DFT results

Within BEEF-vdW against the same mixture relaxed again, Cu2MgSiTeSe3 (Cm) (compare: mixture) is found to have a formation energy from competing phases (BEEF-vdW) of 51 meV atom⁻¹.
anhydrite-type NaClO4 (compare: mixture) was studied in BEEF-vdW against the same mixture relaxed again (remark: relaxed again to a volume 9% larger than its try's), where its formation energy from competing phases (BEEF-vdW) equals 181 meV atom⁻¹.
BaGe6N8 (Imm2, orthorhombic) (compare: mixture) was studied in BEEF-vdW against the same mixture relaxed again, where its formation energy from competing phases (BEEF-vdW) equals -38 meV atom⁻¹.
Ga3Pd2La (P6/mmm, hexagonal) (compare: mixture) was studied in BEEF-vdW against the same mixture relaxed again, where its formation energy from competing phases (BEEF-vdW) equals 17 meV atom⁻¹.
Al4SiC4 (Pnma, orthorhombic) (compare: mixture) was studied in BEEF-vdW against the same mixture relaxed again, where its formation energy from competing phases (BEEF-vdW) equals 32 meV atom⁻¹.
ordered MgTe0.2Se0.8 (Immm, orthorhombic) (compare: mixture) was studied in BEEF-vdW against the same mixture relaxed again, where its formation energy from competing phases (BEEF-vdW) equals 76 meV atom⁻¹.
Within BEEF-vdW against the same mixture relaxed again, Ba2TeCl2 (P-3m1, trigonal) (compare: mixture) is found to have a formation energy from competing phases (BEEF-vdW) of 12 meV atom⁻¹.